DFT results

compound & space group & case & functional & remark & E$_{surf}$ [J m-2] \\
\hline
Ba1 In2 Pd1 Pt1 & P4/nmm & (100)-oriented surface, t$_{film}$ = 9.5 Å & WC & doubtful: it includes the strain energy of another functional's geometry & 0.87 \\
Mg2AuSn & P4/mmm & (110) surface, 11.5 Å film & MS-B86bl & doubtful: it includes the strain energy of another functional's geometry & 0.75 \\
C2 Sb1 Sc4 Te1 & P-6m2 & (11-20)-oriented surface, t$_{film}$ = 6.9 Å & DFT-PBEsol & - & 1.30 \\
Hg1 S1 Te4 Zn4 & Imm2 & (100)-oriented surface, t$_{film}$ = 4.3 Å & DFT-HSE06 & - & 0.18 \\
Ni1 Pt2 Si3 Ti3 & P3m1 & (11-20)-oriented surface, t$_{film}$ = 8.1 Å & DFT-r2SCAN & - & 2.31 \\
Al3 Mn1 & P4$_{2}$/mnm & (100)-oriented surface, t$_{film}$ = 15.5 Å & DFT-PBEsol & - & 1.88 \\
Ag4 Ca5 Zn1 & P4/mmm & (101)-oriented surface, t$_{film}$ = 14.3 Å & BEEF-vdW & doubtful: it includes the strain energy of another functional's geometry & 0.79 \\
Ni3In & P63/mmc & (0001) surface, 4.2 Å film & DFT-PBEsol & - & 1.67 \\
C2 Cr1 Nb2 W1 & P4mm & (110)-oriented surface, t$_{film}$ = 6.7 Å & BLYP & doubtful: it includes the strain energy of another functional's geometry & 1.69 \\
Co3 Pd1 Ti4 & R-3m & (11-20)-oriented surface, t$_{film}$ = 8.5 Å & DFT-PBEsol & - & 1.83 \\
Cs1 F6 Li1 Ti1 & P312 & (11-20)-oriented surface, t$_{film}$ = 5.3 Å & DFT-PBEsol & - & 0.19 \\
λ-manganese dioxide & - & (001)-oriented surface, t$_{film}$ = 4.0 Å & DFT-r2SCAN & not the ground state & 1.20 \\
Pt3 Ti1 & I4/mmm & (100)-oriented surface, t$_{film}$ = 3.9 Å & PET-OMAD-S (machine-learned potential) & - & 2.34 \\
Hf3In4 & P4/mbm & (110) surface, 14.3 Å film & PET-OMAD-S (machine-learned potential) & - & 1.05 \\
MgSc2N & P63/mmc & (11-20) surface, 8.0 Å film & GAM & doubtful: it includes the strain energy of another functional's geometry & 1.47 \\
HfPtPdCu & I-4m2 & (100) surface, 4.0 Å film & PET-MAD-S 1.6 (machine-learned potential) & - & 2.06 \\
Au4 Pd2 Sr1 & I4/mmm & (100)-oriented surface, t$_{film}$ = 10.4 Å & DFT-HSE06 & doubtful: it includes the strain energy of another functional's geometry & 0.90 \\
La2PtAs2 & P63/mmc & (10-10) surface, 11.3 Å film & r2SCAN+D3(BJ)-ATM+SOC & doubtful: it includes the strain energy of another functional's geometry & 1.46 \\
BaIr2In5 & Immm & (100) surface, 10.9 Å film & r2SCAN+rVV10+SOC & doubtful: it includes the strain energy of another functional's geometry & 1.13 \\
Ag3 La4 Pd1 & P4/mmm & (110)-oriented surface, t$_{film}$ = 5.3 Å & AM05 & doubtful: it includes the strain energy of another functional's geometry & 0.92 \\
TiMoC2 & R-3m & (10-10) surface, 3.5 Å film & DFT-HSE06 & doubtful: it includes the strain energy of another functional's geometry & 2.87 \\
At2 Cs2 O1 Rb2 & I4/mmm & (100)-oriented surface, t$_{film}$ = 11.3 Å & PET-MAD-S 1.6 (machine-learned potential) & - & 0.18 \\
Mg2NF & I41/amd & (110) surface, 8.9 Å film & DFT-PBEsol & - & 2.15 \\
F1 N5 Y6 & C2/m & (010)-oriented surface, t$_{film}$ = 10.3 Å & DFT-PBEsol & - & 2.69 \\
lithium aluminum selenide & I-42d & (110)-oriented surface, t$_{film}$ = 6.2 Å & PET-OMat-S (machine-learned potential) & - & 0.46 \\
Ge2 Ir1 Pd1 & Pmn2$_{1}$ & (010)-oriented surface, t$_{film}$ = 11.1 Å & PET-OMAD-S (machine-learned potential) & - & 1.93 \\
Ag2 K1 P1 Se4 & I-42m & (100)-oriented surface, t$_{film}$ = 13.7 Å & DFT-HSE06 & - & 0.14 \\
Co8 V1 & I4/mmm & (110)-oriented surface, t$_{film}$ = 15.7 Å & DFT-PBEsol & doubtful & 3.01 \\
Mo1 O6 Rh2 & P4$_{2}$/mnm & (001)-oriented surface, t$_{film}$ = 13.5 Å & DFT-r2SCAN & - & 1.61 \\
Rh1 Sn2 Sr1 Zn1 & P4/nmm & (100)-oriented surface, t$_{film}$ = 6.9 Å & DFT-r2SCAN & - & 0.90 \\
Mg1 Mn1 Pd6 & I4mm & (100)-oriented surface, t$_{film}$ = 9.7 Å & DFT-HSE06 & doubtful: it includes the strain energy of another functional's geometry & 1.45 \\
Al2 Fe8 Si1 & C2/m & (001)-oriented surface, t$_{film}$ = 15.8 Å & DFT-PBEsol & - & 2.78 \\